{"compound": "hydroxylated α-cristobalite SiO₂(101) (single silanols, 4.9 OH/nm²)", "system": "reaction O-Ge(OMe)3* + Se(SiMe3)2 → O-Ge(OMe)2(Se(SiMe3))* + SiMe3(OMe) (ligand swap with a co-reactant; following O-H* + Ge(OMe)4 → O-Ge(OMe)3* + MeOH; the grafted Ge is bonded to one O of the surface), 1.63 nm² cell", "method": "r²SCAN+rVV10", "remark": "not checked against measurements", "binding energy of the reactant to the surface (negative if bound) [eV]": -0.66, "reaction energy from separated reactants to separated products [eV]": -0.97, "reaction energy at the best site found, after byproduct desorption and relative to the separated reactants [eV]": -1.05, "pre-desorption reaction energy E_rxn (vs. separated reactants) [eV]": -1.48, "energy change on desorption of the product molecule (adsorbed → gas) [eV]": 0.51}